First-principles data

Crystal  Space group  Case  Theory  IP [eV]
Hg2(H4TeO6)(H6TeO6)·2H2O (10-1) surface  P-1  outermost layer half a layer of H, subsurface H, HO, O, HO2 (out of HO3), Hg and Te, from the bulk band edges  r²SCAN+rVV10  6.67